Simulation summary

MnNi₂Al₃ (space group No. 123) / TM / density of states within about 0.4 eV of the Fermi energy 0.462 states/eV per atom / spin polarisation near the Fermi level -6.87 % / maximum local spin moment 2.453 μ_B
CaLa2Pd2 (space group P4/mbm), (101) surface, 12.7 Å film / HISS / density of states within about 0.2 eV of the Fermi energy 0.705 states/eV per atom
rubidium metaphosphate (space group No. 14), Cs dopant on a Rb site (Cs_Rb), 1 out of 8 / DFT-PBEsol (remark: doubtful: the cell isn't fully relaxed) / substitutional energy 0.0 eV
CsK₂Br₃(010) surface (space group No. 71), d_slab = 10.3 Å / DFT-HSE06 / γ_surf 0.1 J/m²
Ga₅NAs₄ (space group No. 44) / HSE12s / density of states within about 0.4 eV of the Fermi energy 0.010 states/eV per atom
RuCoNi(100) surface (space group No. 12), d_slab = 5.2 Å / DFT-HSE06 / net magnetic moment μ 1.6 μ_B/atom
Ni₅Cu(110) surface (space group No. 123), d_slab = 5.2 Å / DFT-PBEsol / density of states within about 0.2 eV of the Fermi energy 1.675 states/eV per atom / spin polarisation near the Fermi level -70.06 % / maximum local spin moment 0.788 μ_B
W₂Pt₄Ni₃ (space group No. 12) / PBEsol+DMFT / largest long-lived d-shell local moment in the paramagnetic state 0.092 μ_B / largest instantaneous d-shell magnetic moment 1.039 μ_B / mass enhancement factor 1.189
TiVInC(112̄0) surface (space group No. 186), d_slab = 6.1 Å / DFT-HSE06 (remark: doubtful: it includes the strain energy of another functional's geometry) / γ_surf 2.2 J/m²
InGa₄As₂Sb₃(112̄0) surface (space group No. 160), d_slab = 4.3 Å / DFT (LDA) (remark: doubtful: it includes the strain energy of another functional's geometry) / γ_surf 0.5 J/m²
Rb4Hg2O (space group C2/m) / DFT-PBEsol / mean atomic volume 38 Å³/atom
ordered InAs₀.₆Sb₀.₄ (space group No. 12) / MACE-MPA-0 (machine-learned potential) (remark: without LO-TO splitting) / highest-frequency Γ mode without LO–TO splitting 140 cm-1
ZrCu₅ (space group No. 191) / DFT-r2SCAN / density of states within about 0.4 eV of the Fermi energy 0.670 states/eV per atom
Si₅C₃ (space group No. 156), neutral C interstitial (Cᵢ), simulation box of 32 atoms / DFT-PBEsol / density of states within about 0.4 eV of the Fermi energy 0.144 states/eV per atom
Mg₂PdAu₈ (space group No. 12) / DFT-PBEsol / formation enthalpy -0.3 eV/atom
ScZn₂ (space group No. 189), neutral missing Zn atom (v_Zn) (next to 3 Sc and 6 Zn), simulation box of 27 atoms / DFT-PBEsol / density of states within about 0.4 eV of the Fermi energy 0.618 states/eV per atom
CaNi2Ga2 (space group P4/nmm), (100) surface, 4.1 Å film / mBEEF (remark: doubtful) / density of states within about 0.2 eV of the Fermi energy 0.379 states/eV per atom
HfAg(001) surface (space group No. 129), d_slab = 6.5 Å / DFT-r2SCAN / density of states within about 0.2 eV of the Fermi energy 1.799 states/eV per atom
CrPd₅Au₆ (space group No. 71) / DFT-r2SCAN (remark: not the ground state) / formation enthalpy -0.1 eV/atom
Ba₂CoGe₂O₇ (space group No. 113), neutral missing O atom (v_O) (next to 1 Co and 1 Ge), 24-atom supercell, referenced to the pure elements / DFT-PBEsol / formation energy 3.6 eV
BaFeRhP2 (space group I-4m2), neutral Fe-on-Rh antisite, 25-atom cell / DFT-r2SCAN / density of states within about 0.4 eV of the Fermi energy 0.404 states/eV per atom
NaCl-type tin selenide, Li dopant on a Sn site (Li_Sn), 1 out of 16 / DFT-HSE06 / computed energy gap between occupied and unoccupied states 0.000 eV
HfTaNi₆ (space group No. 187), Al dopant on a Ni site (Al_Ni) (site 1 of 2), 1 out of 18 / DFT-HSE06 / density of states within about 0.4 eV of the Fermi energy 0.291 states/eV per atom
BaSrPdAg(110) surface (space group No. 216), d_slab = 13.5 Å / DFT-HSE06 / density of states within about 0.2 eV of the Fermi energy 0.518 states/eV per atom